Calculated properties

[r²SCAN] MgYCu2 in Fm-3m (remark: doubtful: the k-mesh, or the interpolation on it, may be too coarse): electronic density of states near the Fermi level (within about 0.4 eV) = 0.653 states/eV per atom
[GGA-PBEsol] intermetallic SrNi4Sn2(101) slab in I4/mcm, film 5.5 angstroms in thickness: surface energy σ = 1.28 J m-2
[HSE] CdCaC2O6 in R-3: theoretical max. energy gap near EF = 5.547 eV, theoretical energy separation between the highest filled and lowest empty states = 5.547 eV
[r²SCAN] BaMg4In8 in C2/m, neutral In vacancy (site 1 of 4), 26-atom cell: average outward breathing displacement of the defect's nearest neighbours = -0.045 Å, displacement d_max of the most displaced host atom = 0.186 Å
[GGA-PBEsol] Ti4Fe2As3 (titanium iron arsenide) in Amm2, (010) slab, film 5.5 angstroms in thickness: net spin moment = 0.33 μ_B/atom
[GGA-PBEsol] vanadium dioxide in Pbca: heat of formation = -2.42 eV atom⁻¹ [experimental value: V2O4 (P21/c): formation enthalpy = -342 kcal/mol (298 K)]
[r²SCAN] Bi2Si3O9 in P6_3/m, substitutional Cr impurity at the Bi site (Cr(Bi)), 1 in every 4 substituted: lattice parameter along the a axis = 6.699 Å, lattice constant c = 9.570 Å, mean dopant–neighbour distance over the 3 closest atoms = 1.858 Å, relative change in volume per atom = -3.568 %
[GGA-PBEsol] intermetallic Y3Cu4Zn2(110) slab in C2/m, film 3.9 angstroms in thickness: surface energy σ = 1.46 J m-2